First-principles data

r²SCAN gives B₂CrNb₂ (space group P4/mbm, no. 127) (remark: the magnetic order is undecided) a maximum local magnetic moment of 0.34 Bohr magnetons, a volume magnetization μ_0M of 0.03 T, a Fermi-level spin polarization magnitude of 35 % and a magnetic energy difference ΔE = E_other − E_FM (lowest-energy other order) of 2 meV per magnetic atom.

r2SCAN+rVV10 predicts that LuMn₁₅Sb₁₆Sr₈ (space group Cm, no. 8) (remark: the magnetic order is undecided) has a maximum local magnetic moment of 4.29 Bohr magnetons, a volume magnetization μ_0M of 0.05 T, a Fermi-level spin polarization magnitude of 32 % and a magnetic energy difference ΔE = E_other − E_FM (lowest-energy other order) of -194 meV per magnetic atom.

r²SCAN predicts that Al₃Fe₃Sn₂ (space group P1̄, no. 2) has a maximum local magnetic moment of 2.22 Bohr magnetons, a volume magnetization μ_0M of 0.00 T, a Fermi-level spin polarization magnitude of 0.00 % and a magnetic energy difference ΔE = E_other − E_FM (lowest-energy other order) of -41 meV per magnetic atom.

r²SCAN predicts that Co₂CuGe₂ (space group Pmma, no. 51) has a maximum local magnetic moment of 0.76 Bohr magnetons, a volume magnetization μ_0M of 0.16 T, a Fermi-level spin polarization magnitude of 0.00 % and a magnetic energy difference ΔE = E_other − E_FM (lowest-energy other order) of 8 meV per magnetic atom.

r2SCAN+rVV10 predicts that In17ReSe27 (space group P1) has a maximum local magnetic moment of 1.40 Bohr magnetons, a volume magnetization μ_0M of 0.00 T and a magnetic energy difference ΔE = E_other − E_FM (lowest-energy other order) of -3 meV per magnetic atom.

r2SCAN+U predicts that As₂Co₂O₇ (space group P2₁/c, no. 14) has a maximum local magnetic moment of 2.64 Bohr magnetons, a volume magnetization μ_0M of 0.00 T and a magnetic energy difference ΔE = E_other − E_FM (lowest-energy other order) of -6 meV per magnetic atom.

r²SCAN gives MnPtZn₂ (space group Pmmn, no. 59) a maximum local magnetic moment of 3.92 Bohr magnetons, a volume magnetization μ_0M of 0.00 T, a Fermi-level spin polarization magnitude of 0.00 % and a magnetic energy difference ΔE = E_other − E_FM (lowest-energy other order) of -27 meV per magnetic atom.

r2SCAN+rVV10 gives Bi₂₄PtS₄₈Sb₇ (space group P1, no. 1) (remark: the magnetic order is undecided) a maximum local magnetic moment of 0.35 Bohr magnetons, a volume magnetization μ_0M of 0.01 T and a magnetic energy difference ΔE = E_other − E_FM (lowest-energy other order) of 0.0 meV per magnetic atom.